When the V_Li⁰ defect (site 2 of 2) in hexagonal lithium peroxide in No. 194 (cell size N_atoms = 32) is calculated with r2SCAN meta-GGA, the net spin moment of the cell is 1 μB and the largest spin moment on one atom is 0.141 μB. We ran DFT (PBE) on the In_Hf defect in hafnium silicate in No. 186 (In doping level: 25%) and found that its net spin moment of the cell is 1 μB and its largest spin moment on one atom is 0.240 μB. When the Cu_i⁰ defect in Ge11Si in No. 156 (cell size N_atoms = 36) is calculated with DFT (PBE) (remark: doubtful), the net spin moment of the cell is 0.245 μB and the largest spin moment on one atom is 0.069 μB. When the Pb_Ga defect in InGaO3 in No. 155 (substituted fraction x = 1/8) is calculated with DFT (PBEsol) (remark: doubtful), the net spin moment of the cell is 0.481 μB and the largest spin moment on one atom is 0.111 μB. When the Fe_Mn defect in MgMnO2 in No. 12 (substituted fraction x = 1/8) is calculated with LDA+U, the net spin moment of the cell is 1 μB and the largest spin moment on one atom is 4.590 μB. When Bi substituting for S (site 1 of 4) in ZrSn3S4Se4 in P3m1 (1 in 12) is calculated with HSE06 hybrid DFT (remark: doubtful), the net spin moment of the cell is 0.000 μB and the largest spin moment on one atom is 0.000 μB. When the As_S defect (site 3 of 3) in Mg8S3Se5 in No. 160 (As doping level: 11.1%) is calculated with r2SCAN+D4, the net spin moment of the cell is 1 μB and the largest spin moment on one atom is 0.335 μB. We ran DFT (PBEsol) on the V_Ti⁰ defect in orthorhombic barium titanate ((001)-oriented, in-plane biaxial strain of -2.4%, supercell size 30 atoms) (remark: doubtful) and found that its net spin moment of the cell is 3.959 μB and its largest spin moment on one atom is 0.392 μB. We ran HSE06 hybrid DFT on the Vac_Nb⁰ defect in VNbO4 in No. 4 (cell size N_atoms = 36) and found that its net spin moment of the cell is 7 μB and its largest spin moment on one atom is 1.335 μB. When the Ge_Al defect in Al2AsP in No. 115 (substituted fraction x = 1/16) is calculated with DFT (PBE) (remark: doubtful: the moment doesn't fit the electron count, so bands are partly filled on this k-mesh), the net spin moment of the cell is 0.840 μB and the largest spin moment on one atom is 0.109 μB. We ran DFT (PBEsol) on the V_P⁰ defect (next to 3 Al and 1 Ga) in InGaAlP3 in No. 156 (cell size N_atoms = 24) (remark: doubtful: the moment doesn't fit the electron count, so bands are partly filled on this k-mesh) and found that its net spin moment of the cell is 0.776 μB and its largest spin moment on one atom is 0.042 μB. We ran LAK on the Sb_Si defect (site 1 of 2) in TiSiC2 in No. 156 (substituted fraction x = 1/8) and found that its net spin moment of the cell is 1 μB and its largest spin moment on one atom is 0.107 μB.